Calculated properties

O-Sc-O migration pathway of Ga at the Si(110)–SiO₂ boundary with Sc in place of Si⁴⁺ (structural model C, 156° and 147° Si-O-Si angles around site 30)
functional: PET-MAD (a learned potential)
energy change in the hop: 0.0482 eV
migration barrier: 1.85 eV

jump of oxygen across the O-Si(IV)-O unit at site 38 (Si-O-Si angles of 127° and 138°) in model C of amorphous SiO₂
functional: r²SCAN (CP2K, on a learned potential's structure)
energy change in the hop: 0.344 eV
migration barrier: 1.29 eV

Ge hopping along O-Si⁴⁺-O at a Si(110)/SiO2 interface, model A (around 8: Si-O-Si 129° and 153°)
functional: r²SCAN (VASP, on a learned potential's structure)
energy change in the hop: -0.165 eV
migration barrier: 0.501 eV

P migration along the O–Ge–O path (Ge substituting for Si⁴⁺) at the Si(001)/SiO₂ interface (model A, around site 20, Si–O–Si angles of 144° and 132°)
functional: PET-MAD (a learned potential)
energy change in the hop: -0.642 eV
migration barrier: 1.40 eV

C migration along O-Si⁴⁺-O at the Si(001)/SiO₂ interface under +1.5% strain (model A, around site 30, Si-O-Si angles 161° and 154°)
functional: PET-MAD (a learned potential)
energy change in the hop: -0.396 eV
migration barrier: 1.65 eV

Si diffusion step in model E of non-crystalline SiO₂ subjected to +1.5% strain (O-Si⁴⁺-O route around site 25, Si-O-Si bridges at 120° and 124°)
functional: HSE06
energy change in the hop: 0.516 eV
migration barrier: 1.63 eV

N hopping along O-Si⁴⁺-S(for O) in amorphous SiO2, model A (around 79: Si-O-Si 137° and 138°) at -3.0% strain
functional: r²SCAN (VASP, on a learned potential's structure)
energy change in the hop: -2.04 eV
migration barrier: 1.59 eV

iridium migrating in charge state +1 along Si⁰-Si²⁺-O (entry 20, with 2.36 Å Si-Si bond and 142° Si-O-Si angle) at the model B interface between (001) silicon and SiO₂
functional: PET-MAD (a learned potential)
energy change in the hop: 3.11 eV
migration barrier: 3.13 eV

C diffusion hop along (NH)_O–Si⁴⁺–O in Si(001)/SiO₂ interface model A (around site 25, ∠Si–O–Si = 148° and 114°)
functional: HSE06
energy change in the hop: 1.57 eV
migration barrier: 4.37 eV

Ga hopping along Si³⁺-Si³⁺-O at a Si(001)/SiO2 interface, model B (entry 1: Si-Si 2.26 Å, Si-O-Si 123°)
functional: HSE06
energy change in the hop: 1.36 eV
migration barrier: 1.36 eV

B hopping along Si⁰-Si²⁺-O at a Si(001)/SiO2 interface, model B (entry 20: Si-Si 2.36 Å, Si-O-Si 142°)
functional: HSE06 (VASP, on relaxed structures, arrangements: 3, test path: True)
energy change in the hop: -0.551 eV
migration barrier: 1.16 eV

O–Si(IV)–O hop of sodium in the +1 charge state around site 70 in model B of amorphous SiO₂ (∠Si–O–Si = 132° and 141°)
functional: PET-MAD (a learned potential)
energy change in the hop: -0.0926 eV
migration barrier: 0.0125 eV

Si⁰→Si³⁺→O jump of arsenic in Si(110)/SiO₂ interface model A with net charge -1 (entry 1: Si-Si distance 2.33 Å, Si-O-Si angle 125°)
functional: PET-MAD (a learned potential)
energy change in the hop: 0.132 eV
migration barrier: 0.627 eV

S jump via Si3+–O–Si4+ in Si(110)–SiO₂ interface model C (crossing site 12, ∠Si–O–Si = 136°, strain ε = -0.1%)
functional: r²SCAN (VASP, relaxed)
energy change in the hop: -0.137 eV
migration barrier: 0.862 eV

B hopping along Si⁰-Ge(for Si³⁺)-O at a Si(110)/SiO2 interface, model E (entry 2: Si-Si 2.30 Å, Si-O-Si 121°) with charge +1
functional: PET-MAD (a learned potential)
energy change in the hop: 0.402 eV
migration barrier: 0.572 eV

N hopping along Si³⁺-O-Si³⁺ at a Si(111)/SiO2 interface, model A (across 36: Si-O-Si 152°)
functional: PET-MAD (a learned potential)
energy change in the hop: 0.103 eV
migration barrier: 0.463 eV

P diffusion along Si⁴⁺–O–Si⁴⁺ in a-SiO₂ (model A, crossing 1, ∠Si–O–Si = 119°)
functional: PET-MAD (a learned potential)
energy change in the hop: -0.249 eV
migration barrier: 1.05 eV

Be hopping along Si⁰-Si²⁺-O at a Si(001)/SiO2 interface, model A (entry 20: Si-Si 2.36 Å, Si-O-Si 139°) at +4.0% strain with charge +1
functional: HSE06
energy change in the hop: -0.704 eV
migration barrier: 1.33 eV

C hopping along CH2(for O)-Si⁴⁺-CH2(for O) at a Si(110)/SiO2 interface, model D (around 29: Si-O-Si 158° and 144°)
functional: PET-MAD (a learned potential)
energy change in the hop: -0.178 eV
migration barrier: 3.09 eV

O diffusion at the SiO₂/Si(001) interface via the NH–Si⁴⁺–CH₂ path with both end groups replacing O (model B, around 23, ∠Si–O–Si = 151° and 169°)
functional: r²SCAN (VASP, on a learned potential's structure)
energy change in the hop: -2.13 eV
migration barrier: 1.46 eV

Al diffusion step along O-Si⁴⁺-O (site 9, θ(Si-O-Si) = 118°, 126°) in an amorphous SiO₂ network with a VO defect
functional: PET-MAD (a learned potential)
energy change in the hop: 2.10 eV
migration barrier: 2.76 eV